We ran GFN1-xTB (tight binding) on InGa2Al3As6 in P3m1, trigonal and found that its volume is 22.9 Å³ per atom.
We ran PBEsol on CuGe2P3 in Imm2 and found that its elastic Debye temperature is 425.3 K. In the lab, CuGe2P3 (phase not stated) shows a Debye temperature of 429 K (from elastic constants).
When Mg4Cu4AsP3 in I4mm is calculated with LDA, the computed band gap is 0.00 eV.
We ran optB88-vdW on MgCd5S2Te4 in P3m1 (remark: doubtful: the cell isn't fully relaxed) and found that its formation energy is -0.60 eV per atom.
We ran HSE06 on Cs2SnH6 in P-3m1, trigonal and found that its formation energy is -0.04 eV per atom.
When TaZn5 in P-62m, hexagonal (keeping the TaAu5 lattice) is calculated with N12, the density of states within about 0.2 eV of the Fermi level is 0.820 states/eV per atom.
We ran r2SCAN on chalcopyrite CuGaS2 and found that its bulk modulus is 85 GPa. In experiments on it, the bulk modulus is 96 GPa (chalcopyrite).
When Mo3N2 in R-3m, rhombohedral is calculated with HSE06, the lowest optical phonon at the zone centre (negative if imaginary) is 115.3 cm⁻¹.